Simulation summary

We ran DFT (r2SCAN) on Mg2Pd6Ag (space group P42/mnm) and found that its average QTAIM charge of Mg is 1.61 e, its average QTAIM charge of Pd is -0.50 e and its average QTAIM charge of Ag is -0.21 e.
When LiTiVSe4 (space group Cm) is calculated with DFT (r2SCAN), the average QTAIM charge of Li is 0.90 e, the average QTAIM charge of Ti is 1.73 e, the average QTAIM charge of V is 1.40 e and the average QTAIM charge of Se is -1.01 e.
When Y2Ru3Ga (space group P63/mmc) is calculated with DFT (r2SCAN), the average QTAIM charge of Y is 1.56 e, the average QTAIM charge of Ru is -0.97 e and the average QTAIM charge of Ga is -0.20 e.
We ran DFT (r2SCAN) on the lanthanum ruthenium carbide La<sub>4</sub>Ru<sub>3</sub>C<sub>5</sub> (space group No. 12) and found that its average QTAIM charge of La is 1.58 e, its average QTAIM charge of Ru is -0.37 e and its average QTAIM charge of C is -1.05 e.
When the calcium nickel iron nitride Ca<sub>2</sub>NiFeN<sub>2</sub> (space group No. 47) is calculated with DFT (r2SCAN), the average QTAIM charge of Ca is 1.43 e, the average QTAIM charge of Ni is 0.07 e, the average QTAIM charge of Fe is 0.29 e and the average QTAIM charge of N is -1.61 e.
When the manganese gallium iridium oxide MnGaIrO<sub>6</sub> (space group No. 15) is calculated with r²SCAN+U, the average QTAIM charge of Mn is 1.92 e, the average QTAIM charge of Ga is 2.02 e, the average QTAIM charge of Ir is 2.21 e and the average QTAIM charge of O is -1.03 e.
When Pt<sub>7</sub>Ag<sub>3</sub> intermetallic (space group No. 38) is calculated with DFT (r2SCAN), the average QTAIM charge of Pt is -0.12 e and the average QTAIM charge of Ag is 0.27 e.
We ran r²SCAN+rVV10 on the barium palladium antimonide Ba<sub>3</sub>Pd<sub>2</sub>Sb<sub>3</sub> (space group No. 63) and found that its average QTAIM charge of Ba is 1.29 e, its average QTAIM charge of Pd is -0.73 e and its average QTAIM charge of Sb is -0.80 e.
We ran DFT (r2SCAN) on CaMg<sub>3</sub>Pd<sub>4</sub> intermetallic (space group No. 123) and found that its average QTAIM charge of Ca is 1.30 e, its average QTAIM charge of Mg is 1.56 e and its average QTAIM charge of Pd is -1.50 e.
When TiGeO<sub>3</sub> (space group No. 87) is calculated with r²SCAN+U+rVV10, the average QTAIM charge of Ti is 2.34 e, the average QTAIM charge of Ge is 1.38 e and the average QTAIM charge of O is -1.24 e.
We ran DFT (r2SCAN) on Mn3Pd12Pt (space group P4/mmm) and found that its average QTAIM charge of Mn is 0.97 e, its average QTAIM charge of Pd is -0.22 e and its average QTAIM charge of Pt is -0.24 e.
We ran r²SCAN+U on the strontium nickel fluoride SrNiF<sub>5</sub> (space group No. 19) and found that its average QTAIM charge of Sr is 1.77 e, its average QTAIM charge of Ni is 1.73 e and its average QTAIM charge of F is -0.70 e.